With r²SCAN+U, we obtain for MnInO₃ (space group P-1, No. 2) an effective mass of electrons of 4.40 m_e.

Calculations on Sr₃Ca₃SnS₈ (space group R-3m, No. 166) with r²SCAN+rVV10 yield an effective mass of electrons of 0.39 m_e.

Calculations on RbKGa₂F₈ (space group I-4, No. 82) with DFT (r2SCAN) yield an effective mass of electrons of 0.64 m_e.

With DFT (r2SCAN), we obtain for Na₃PuO₄(O₂) (space group P2₁/c, No. 14) an effective mass of electrons of 17.00 m_e.

Calculations on TbErCF₂ (space group P3m1, No. 156) with DFT (r2SCAN) yield an effective mass of electrons of 0.55 m_e.

Calculations on tetragonal CsAuCl₃ perovskite (space group I4/mmm, No. 139) with r²SCAN+rVV10 yield an effective mass of electrons of 0.22 m_e.

With r²SCAN+rVV10, we obtain for CsBaPSe4 (space group P21/m) an effective mass of electrons of 0.72 m_e.

Calculations on C₁₅H₁₁NO₂ (space group P-1, No. 2) with r²SCAN+rVV10 yield an effective mass of electrons of 14.00 m_e.

Calculations on Mg₂CoWO₆ (space group R3, No. 146) with r²SCAN+U yield an effective mass of electrons of 2.60 m_e.

With r²SCAN+U, we obtain for gillespite-type BaCrSi₄O₁₀ an effective mass of electrons of 0.69 m_e.

Calculations on Cs₄AuI₂Cl (space group P2/m, No. 10) with r²SCAN+rVV10 yield an effective mass of electrons of 0.70 m_e.

Calculations on Rb5OBrCl2 (space group Immm) with r²SCAN+rVV10 yield an effective mass of electrons of 0.44 m_e.

Calculations on Sr₆Sb₂O₁₁ (space group P1, No. 1) with DFT (r2SCAN) yield an effective mass of electrons of 0.50 m_e.

Calculations on TlMnInCl4 (space group P21/m) with r²SCAN+U+rVV10 yield an effective mass of electrons of 0.60 m_e.

Calculations on FrBiS₂ (space group R-3m, No. 166) with r²SCAN+rVV10 yield an effective mass of electrons of 0.27 m_e.

Calculations on PbVO₃Cl (space group Pnma, No. 62) with r²SCAN+rVV10 yield an effective mass of electrons of 3.90 m_e.